trimethylsilylated α-cristobalite SiO2(101) (2.4 OSiMe3/nm², 2.4 OH/nm²), C atom (in C10H10Ni; bonded to H and 2 C, and to Si of the surface) of reacted NiCp2 (turned into C11H13Ni (with CH3 from the slab, on Si)), surface coverage 0.61 nm⁻²; r2SCAN ΔSCF on r2SCAN+rVV10 geometries (remark: not checked against measurements; one of several forms of this termination; other products may be lower); XPS chemical shift of C 1s vs. C bonded to 4 H in CH4(g): -2.32 eV; C 1s BE shift, initial-state part (reference: C bonded to 4 H in gas-phase CH4): 0.05 eV; C 1s final-state shift (screening part only) vs. C bonded to 4 H in CH4(g): -2.37 eV